compound, symmetry, theory, remark, result
Ga2AlSbAs2, Imm2, DFT (PBE), doubtful: the gap is so narrow that the bands may be inverted, CBM effective mass 0.02 m_0
In8Te2Se3S3, P3m1, MACE-MPA-0+D3(BJ) (machine-learned potential), -, mean atomic volume 30.3 Å^3/atom